Calculated properties

[r²SCAN-D4/SMD//B3LYP-D4] Hf-N bond-breaking reaction in wet etching of an oxidized hafnium nitride surface (modeled as the cluster HfF3-NHHf(OH)3) by aqueous HF2⁻, pathway with the entering group first bound to the metal, at 1 M etchant with 3 more explicit waters (remark: this method missed its lab check; includes the metal's uptake of water; the metal may hold too few waters; forms with a further bridge, which can be much lower, were left out): G(reactant complex) − G(separated reactants) at 25 °C = -169.3 kJ mol⁻¹, G_rel of the 1st TS (forming Hf–F bond, 25 °C, zero at separated reactants) = -142.2 kJ mol⁻¹, free energy of intermediate 1 (bond not yet cleaved, new ligand other than water bound to the metal) at 25 °C with respect to the separated reactants = -229.7 kJ mol⁻¹, Gibbs free energy ΔG at 25 °C of the second transition state, in which the Hf–F bond forms and hydrogen is transferred, referenced to infinitely separated reactants = -206.9 kJ mol⁻¹, Gibbs free energy of the second intermediate (bond intact, new non-water ligand on the metal) relative to the separated reactants at 25 °C = -265.5 kJ mol⁻¹, Gibbs free energy of TS3 (Hf-N bond cleavage) relative to the separated reactants at 25 °C = -201.8 kJ mol⁻¹
[DLPNO-CCSD(T)/CBS//B3LYP-D4 plus ωB97M-V/SMD solvation] H3O⁺-assisted aqueous reaction of HF with the low-k SiOCH model cluster Si(CH3)(OH)2-OSiH3 that breaks the Si–O bond, 3 additional explicit water molecules, 1 M preassociated etchant, associative pathway (remark: this method missed its lab check): G(reactant complex) − G(separated reactants) at 25 °C = 26.0 kJ mol⁻¹
[ωB97M-V/SMD//B3LYP-D4] the aqueous oxidation of the Si-Si bond of Si(OH)3-Si(SiH3)2GeH3 (a cluster model of SiGe) by HO2⁻, 3 further explicit waters, etchant at 1 mol/L, multistep oxidation (remark: this method missed its lab check): G(reactant complex) − G(separated reactants) at 25 °C = -17.3 kJ mol⁻¹, G_rel of the 1st TS (forming Si–O bond, 25 °C, zero at separated reactants) = 17.8 kJ mol⁻¹, free energy of the adduct intermediate relative to the isolated reactants at 25 °C = -9.0 kJ mol⁻¹, ΔG(TS2) vs. separated reactants (Si–O forming, Si–Si and O–O breaking, 2 H transfers, 25 °C) = 22.7 kJ mol⁻¹, Gibbs free energy of the product complex relative to the separated reactants at 25 °C = -527.0 kJ mol⁻¹
[ωB97M-V/SMD//B3LYP-D4] water attack on the Si-O bond of Si(OH)3-OH, assisted by H2SO4, in aqueous solution, 3 additional explicit water molecules, 1 M preassociated etchant, associative pathway (remark: this method missed its lab check): G(reactant complex) − G(separated reactants) at 25 °C = 16.5 kJ mol⁻¹, ΔG(INT1, adduct) at 25 °C relative to separated reactants = 51.2 kJ mol⁻¹, ΔG(separated reactants → adduct Int2) at 25 °C = 56.5 kJ mol⁻¹, Gibbs free energy of TS3 (Si-O bond cleavage) relative to the separated reactants at 25 °C = 60.5 kJ mol⁻¹, Gibbs free energy of the product complex relative to the separated reactants at 25 °C = 16.5 kJ mol⁻¹
[PBE0-D3(BJ)/SMD//B3LYP-D4] breaking of the Ge-O bond in a cluster model of GeO2, Ge(OH)3-OGe(OH)3, on reaction with OH⁻ in the aqueous phase, microsolvated by 4 extra waters, 1 mol/L etchant, associative route (remark: this method missed its lab check): G(reactant complex) − G(separated reactants) at 25 °C = -31.0 kJ mol⁻¹, first transition-state free energy with respect to infinitely separated reactants (germanium–oxygen bond formation and hydrogen transfer, 25 °C) = -12.2 kJ mol⁻¹, free energy of the adduct intermediate relative to the isolated reactants at 25 °C = -28.1 kJ mol⁻¹, Gibbs energy at 25 °C of the second transition state, where the germanium–oxygen bond breaks, referenced to infinitely separated reactants = 1.9 kJ mol⁻¹, Gibbs free energy of the product complex relative to the separated reactants at 25 °C = -29.7 kJ mol⁻¹
[ωB97M-V/SMD//B3LYP-D4] aqueous W-O scission with F⁻ as the etching species (WO2(OH)-OWO2OH cluster for WO3), pathway with the entering group first bound to the metal, at 1 M etchant with 2 more explicit waters (remark: this method missed its lab check; includes the metal's uptake of water; the metal may hold too few waters; forms with a further bridge, which can be much lower, were left out): G(reactant complex) − G(separated reactants) at 25 °C = -59.7 kJ mol⁻¹, G_rel of the 1st TS (forming W–F bond, 25 °C, zero at separated reactants) = -48.9 kJ mol⁻¹, ΔG(INT) relative to isolated reactants (bond unbroken, new metal-bound group other than H₂O, T = 25 °C) = -85.2 kJ mol⁻¹, G(TS2) − G(separated reactants) for W–O bond breaking with H transfer at 25 °C = -47.8 kJ mol⁻¹, Gibbs free energy of the product complex relative to the separated reactants at 25 °C = -67.3 kJ mol⁻¹
[ωB97M-V/SMD//B3LYP-D4] aqueous cleavage of the Si-Sb bond of SiF3-SbH2 (a cluster model of antimony-doped silicon) by F⁻, microsolvated by 3 extra waters, 1 mol/L etchant, associative route (remark: this method missed its lab check): G(reactant complex) − G(separated reactants) at 25 °C = 33.7 kJ mol⁻¹, ΔG(INT1, adduct) at 25 °C relative to separated reactants = -16.7 kJ mol⁻¹, Gibbs energy at 25 °C of the second transition state, where the silicon–oxygen bond forms, referenced to infinitely separated reactants = 2.8 kJ mol⁻¹, ΔG(separated reactants → adduct Int2) at 25 °C = -6.3 kJ mol⁻¹, Gibbs free energy of TS3 (Si-Sb bond cleavage) relative to the separated reactants at 25 °C = 13.0 kJ mol⁻¹, Gibbs free energy of intermediate 3 (bond cleaved, new group on the central atom) relative to the separated reactants at 25 °C = -5.1 kJ mol⁻¹
[r²SCAN-D4/SMD//B3LYP-D4] the aqueous cleavage of the Si-C bond of Si(OSiH3)2(OH)-CH3 (a cluster model of a low-k organosilicate) by water (helped by ethylenediamine), 3 further explicit waters, etchant at 1 mol/L, associative path (remark: this method missed its lab check): G(reactant complex) − G(separated reactants) at 25 °C = 2.7 kJ mol⁻¹, first transition-state free energy with respect to infinitely separated reactants (silicon–oxygen bond formation and hydrogen transfer, 25 °C) = 49.5 kJ mol⁻¹, free energy of the adduct intermediate relative to the isolated reactants at 25 °C = 41.8 kJ mol⁻¹, Gibbs free energy change ΔG on going from the separated reactants to the second TS (Si–C scission and hydrogen transfer) at 25 °C = 143.4 kJ mol⁻¹, Gibbs free energy of the product complex relative to the separated reactants at 25 °C = -97.7 kJ mol⁻¹